Task: estimate the PW91 result for CaY2TeSe3 (space group Pm) (remark: doubtful: it includes the strain energy of another functional's geometry).
Answer: mixing energy relative to CaY2Te4 and CaY2Se4 in the P2/m structure 7.138 meV atom⁻¹

Q: What does revPBE give for CaY2Te2Se2 (space group P2/m) (remark: doubtful: it includes the strain energy of another functional's geometry)?
A: The mixing energy relative to CaY2Te4 and CaY2Se4 in the P2/m structure is 4.707 meV atom⁻¹.